Calculated properties

Compound	System	Method	Remark	Result
TiN (100), bare	reaction [C4H9S]* + GaMe3 → Me* + [C4H9S]GaMe2 (GaMe3 = trimethylgallium) at a full inhibitor layer of butanethiol (bound by BuSH → C4H9S* + ½ H2; 5.6 per nm²), less one molecule per cell,, surface cell area 1.78 nm², p = 10 Pa	transition-state theory on r2SCAN+rVV10	not checked against measurements; in the adsorbed product the ligand only bridges to the surface; the reference layer relaxed to a lower form; the separated products may be too high; with estimated vibrations	Arrhenius-form activation energy for release of the gaseous product from the surface at 250 °C 1.50 eV; log10 of the product desorption prefactor in s⁻¹ (250 °C) 20.4; lg(k_des/s⁻¹) for gaseous product desorption, T = 250 °C 6.0
rutile SnO2(110) bearing 4.7 on-top (terminal) OH and 4.7 bridging OH per square nanometre	reaction O-H* + Ru(EtCp)2 → O-Ru(EtCp)* + EtCpH (Ru(EtCp)2 = bis(ethylcyclopentadienyl)ruthenium) at a full inhibitor layer of (dimethylamino)trimethylsilane (bound by SiMe3(NMe2) + H* → SiC3H9* + C2H7N; 2.3 per nm²), less one molecule per cell,, surface cell area 1.29 nm², p = 10 Pa	transition-state theory on HSE06-D3(BJ)//r2SCAN+rVV10	not checked against measurements; sensitive to the slab's thickness; with estimated vibrations	Arrhenius-form activation energy for release of the gaseous product from the surface at 250 °C 1.44 eV; lg(k_des/s⁻¹) for gaseous product desorption, T = 250 °C 3.4